Task: estimate the mBJ result for S$_4$Se$_3$Zn$_7$ (R3m, #160) ((0001) plane strained biaxially by +0.75%).
Answer: calculated band gap E$_g$ 3.01 eV

Q: What does DFT (PBE) give for AlYSc2O6 (P4/mmm)?
A: The average DOS within approximately ±0.2 eV of the Fermi level is 0.825 states/eV per atom.

Task: estimate the MACE-MPA-0+D3(BJ) (machine-learned potential) result for FeOCl-type zirconium nitride bromide ((001) plane strained biaxially by -1.6%).
Answer: strain energy per atom 5.840 meV atom⁻¹ and direction-averaged in-plane stress σ$_{ip}$ (positive for tension) -2.814 GPa

Q: What does PET-OMat-S (machine-learned potential) give for As$_2$Mn$_2$Sr (P$\bar{3}$m1, #164) ((0001) plane strained biaxially by +1%) (remark: not the ground state)?
A: The volume per atom is 21.5 Å³ per atom.

Task: estimate the DFT (PBE) result for Hf$_2$Ni$_3$Si$_4$ (Cmce, #64) ((001) plane strained biaxially by +1%).
Answer: volume per atom 13.7 Å³ per atom

Q: What does PET-OMat-S (machine-learned potential) give for AuHg (P63/mmc)?
A: The volume per atom is 24.0 Å³ per atom.

Q: What does SCAN give for B$_2$FeNi (I$\bar{4}$m2, #119)?
A: The total magnetic moment per atom is 0.38 μB/atom.

Task: estimate the PET-OMat-S (machine-learned potential) result for AgCuNiSn (R3m).
Answer: volume per atom 15.6 Å³ per atom

Task: estimate the DFT (PBEsol) result for famatinite-type Cu$_3$SbSe$_4$ (under +3% shear between [110] and [001]).
Answer: average DOS within approximately ±0.2 eV of the Fermi level 0.322 states/eV per atom

Task: estimate the DFT (PBEsol) result for Co5Al2Cu (P3m1).
Answer: mass density 7.518 g/cm³, average distance from each atom to its closest neighbor 2.437 Å, unit-cell parameter a 2.584 Å, lattice parameter c 15.74 Å and average Al-site bond length (12 nearest neighbors) 2.533 Å

Q: What does DFT (PBEsol) give for cobalt trifluoride (R$\bar{3}$c, #167) (under +3.6% shear between [11$\bar{2}$0] and [0001])?
A: The average DOS within approximately ±0.2 eV of the Fermi level is 0.936 states/eV per atom, the spin polarisation of the electronic states near the Fermi level is -58.55 %, the largest local spin magnetic moment μ$_{spin}$ is 1.725 μ_B and the τ$_{shear}$ is 2.528 GPa.
Experimentally, unstrained CoF3 (rhombohedral VF3 type, R-3c) has an ordered moment of 4.4 μB (for Co, neutron diffraction).

Task: estimate the DFT-LDA result for Si$_5$Sn (C2/m, #12) ((100) plane strained biaxially by -3%).
Answer: unit-cell parameter a 13.29 Å, cell length b 3.828 Å, lattice parameter c 10.86 Å, mass density 3.416 g/cm³, average distance from each atom to its closest neighbor 2.344 Å and min. Si–1NN distance 2.280 Å